{"formula": "Na₂ScSbS₄", "sg": "Imma", "xc": "r2SCAN meta-GGA", "electron occupation of the 3d subshell per scandium atom": 1.6, "electron occupation of the 5s subshell per antimony atom": 1.9, "mean energy of the filled antimony 5s states measured from the valence band edge [eV]": -8.01, "electron occupation of the 5p subshell per antimony atom": 2.2, "electron occupation of the 3p subshell per sulfur atom": 4.9, "mean energy of the filled sulfur 3p states measured from the valence band edge [eV]": -2.80}
{"formula": "Tl₄PbBr₆", "sg": "R3̄c", "xc": "r2SCAN+rVV10", "electron occupation of the 4p subshell per bromine atom": 5.4, "mean energy of the filled bromine 4p states measured from the valence band edge [eV]": -1.76}